DFT results

Compound; Case; Theory; Remark; Trajectory maximum of E_pot − E_pot(perfect crystal) [eV]
HfO₂; O primary knock-on atom (PKA), monoclinic baddeleyite structure, axes a < b < c, β = 99°, bonded to 4 Hf, 192-atom cell at 0 K, kicked along [-0.2 -0.29 -1], 33° from pointing at a bonded neighbour, on a line that passes 0.9 Å from the O atom 2.5 Å ahead, one trajectory after a recoil of 42.8 eV; r²SCAN; not checked against measurements; 30.14
Si2N2O; recoiling N atom, sinoite structure, axes c < b < a, bonded to 3 Si, 200-atom cell at 0 K, kicked about 3° off the line of one of its bonds, away from that neighbour, 60° from pointing at a bonded neighbour, 14° from the c axis, on a line that passes 1.1 Å from the N atom 2.5 Å ahead, one trajectory after a recoil of 15.7 eV; HSE06 on r2SCAN geometries; not checked against measurements; 12.78